Simulation summary

monoclinic Cu5TeS4 (space group Pc) by r2SCAN meta-GGA => magnetic moment 0.00 μB per atom
orthorhombic ZrTi2O6 (space group Pnma) by r²SCAN+U => magnetic moment 0.00 μB per atom
rhombohedral Ni2ScNbO6 (space group R3) by r²SCAN+U => magnetic moment 0.00 μB per atom
hexagonal Cu3FeSc2Rh2O9 (space group P-6m2) by r²SCAN+U (remark: the magnetic order is undecided) => magnetic moment 0.00 μB per atom
monoclinic SbTeSe (space group C2/m) by vdW-DF3-opt2 => magnetic moment 0.00 μB per atom
tetragonal MnNi3 (space group I4/mmm) by r2SCAN meta-GGA (remark: the magnetic order is undecided) => magnetic moment 1.41 μB per atom; vs measured: MnNi3 (Cu3Au type, Pm-3m): saturation moment per atom = 1.1 μB (0 K, ordered)
monoclinic Sr3NiO5 (space group C2/c) by r²SCAN+U => magnetic moment 0.00 μB per atom
monoclinic Lu2NiO5 (space group C2/m) by r²SCAN+U => magnetic moment 0.00 μB per atom